K2Cd2OSe2 [C2/m, no. 12] (under biaxial strain of -1.5% in the (010) plane) was studied in HSE06, where its longest O–neighbour distance in the first coordination sphere equals 2.101 Å and its out-of-plane strain normal to (010) equals 0.774 %. In6AlSb7 [R3m, no. 160] was studied in optB88-vdW (remark: doubtful: it includes the strain energy of another functional's geometry), where its ΔE_f equals -0.10 eV per atom. Within r2SCAN, ordered LiCl0.5I0.5 [I-42d, no. 122] is found to have an average high-frequency dielectric constant of 2.809, an orientationally averaged refractive index in the long-wavelength limit of 1.676 and an extraordinary minus ordinary refractive index of 0.007. Ta3C2 [P4/mbm, no. 127] was studied in r2SCAN+SOC, where its ΔE_f equals -0.23 eV per atom. Ga3AlP2Sb2 [R3m, no. 160] (uniaxial [11-20] strain of -1.2%) was studied in PBEsol, where its lowest ω_opt(Γ) (< 0 if imaginary) equals 38.15 cm^-1. Within PET-OMAD-S (machine-learned potential), Sr6S5Te [C2/m] (on the lattice of Ba6S5Te) (remark: without LO-TO splitting) is found to have an ω_max(Γ) of 190 cm^-1. HfPdCuIn [F-43m, no. 216] was studied in PBEsol, where its bulk modulus K equals 151 GPa. Within HSE06, Ta5W [P4/mmm, no. 123] is found to have a ΔE_f of -0.04 eV per atom.